First-principles data

La2RuN3 (lanthanum ruthenium nitride) in No. 71, (013) slab / r2SCAN / work function: 3.53 eV